Calculated properties

Calculations on the Ag_Si defect in Si (charge -1, spin 1, about C3v symmetry, nucleus: Si with 4 Si at 2.35 to 2.36 Å, 3.85 Å from the atom with the most spin, mean of 6 alike) with r²SCAN on HSE06 geometries (remark: the ground state is unsure) yield a spin density integrated over the atom's Voronoi cell of 0.035 electrons.

With PBEsol on HSE06 geometries, we obtain for a vacancy of C next to a vacancy of Si in 3C-SiC (F-43m) (3C polytype, charge -1, spin 1/2, about Cs symmetry, nucleus: Si with 4 C at 1.83 to 1.91 Å, 1.83 Å from the atom with the most spin, mean of 2 alike) a spin density integrated over the atom's Voronoi cell of 0.013 electrons.

With PBEsol on HSE06 geometries, we obtain for the Wᵢ defect in monoclinic HfO₂ (P2₁/c, No. 14) (charge +1, spin 1/2, about C1 symmetry, nucleus: Hf with 7 O at 2.10 to 2.26 Å and 1 W at 2.84 Å, 2.84 Å from the atom with the most spin) a spin density integrated over the atom's Voronoi cell of 0.015 electrons.

With PBEsol on HSE06 geometries, we obtain for O_N–Vac_N in Si₂N₂O (Cmc2₁, No. 36) (charge -1, spin 1/2, about C1 symmetry, nucleus: Si with 1 O at 1.64 Å and 3 N at 1.69 to 1.75 Å, 3.31 Å from the atom with the most spin) a spin density integrated over the atom's Voronoi cell of 0.023 electrons.

Calculations on the Ir_Si defect in alpha-quartz SiO₂ (charge +2, spin 1/2, about C2 symmetry, nucleus: Ir with 4 O at 1.77 to 1.80 Å, part of the defect and with the most spin) with DD-PBE0 on HSE06 geometries yield a spin density integrated over the atom's Voronoi cell of 0.509 electrons.

With HSE06, we obtain for the Sb_Hf defect in ZrHfO₄ (Pc, No. 7) (polar orthorhombic phase, Hf and Zr in alternate (001) planes, charge -2, spin 1/2, about C1 symmetry, nucleus: Zr with 7 O at 2.08 to 2.29 Å, 3.33 Å from the atom with the most spin) (remark: this charge is never the stable one; a lower, rearranged state exists) a spin density integrated over the atom's Voronoi cell of 0.252 electrons, a PAW-sphere s spin population of the atom of 0.018 electrons, a l = 1 component of the spin population in the atom's PAW sphere of 0.001 electrons, a d-projected spin magnetization within the atom's PAW sphere of 0.174 electrons and an atomic f spin population ρf (PAW sphere) of 0.001 electrons.

Calculations on the F_O defect in rutile TiO₂ (P4₂/mnm, No. 136) (charge 0, spin 1/2, about Cs symmetry, nucleus: O with 3 Ti at 1.88 to 1.98 Å, 1.98 Å from the atom with the most spin) with r²SCAN on HSE06 geometries yield a spin density integrated over the atom's Voronoi cell of 0.015 electrons.

With DD-PBE0 on HSE06 geometries, we obtain for the Vac_O defect in zircon-type HfSiO₄ (charge +1, spin 1/2, about Cs symmetry, nucleus: Si with 3 O at 1.61 Å, with the most spin) (remark: this charge is never the stable one) a spin density integrated over the atom's Voronoi cell of 0.534 electrons.

Calculations on Ge on Si's site in β-Si3N4 (P63/m) (charge -1, spin 1/2, about Cs symmetry, nucleus: Si with 4 N at 1.65 to 1.74 Å, 3.03 Å from the atom with the most spin, mean of 2 alike) with HSE06 (remark: this charge is never the stable one) yield a spin density integrated over the atom's Voronoi cell of 0.031 electrons, a PAW-sphere s spin population of the atom of 0.004 electrons, a l = 1 component of the spin population in the atom's PAW sphere of 0.010 electrons and a d-projected spin magnetization within the atom's PAW sphere of 0.008 electrons.

Calculations on interstitial H next to interstitial O in zinc-blende SiGe (F-43m) (an ordered alloy, charge 0, spin 1/2, about Cs symmetry, nucleus: Ge with 3 Si at 2.38 to 2.39 Å and 1 O at 2.60 Å, with the most spin) with PBEsol on HSE06 geometries (remark: this charge is never the stable one) yield a spin density integrated over the atom's Voronoi cell of 0.308 electrons.

Calculations on the Co_Ga defect in ZnGaInO₄ (P2/m, No. 10) (Ga and Zn ordered in rows, charge +1, spin 3/2, about Cs symmetry, nucleus: Zn with 4 O at 1.97 to 2.01 Å, 3.36 Å from the atom with the most spin, mean of 2 alike) with DD-PBE0 on HSE06 geometries (remark: the ground state is unsure) yield a spin density integrated over the atom's Voronoi cell of 0.007 electrons.

Calculations on the Mg_Ga defect in β-Ga₂O₃ (charge +1, spin 1, on the Ga site with 6 O at a mean 2.00 Å, about C1 symmetry, nucleus: Ga with 4 O at 1.82 to 1.90 Å, 4.3 Å from the atom with the most spin, mean of 2 alike) with r²SCAN on HSE06 geometries yield a spin density integrated over the atom's Voronoi cell of -0.004 electrons.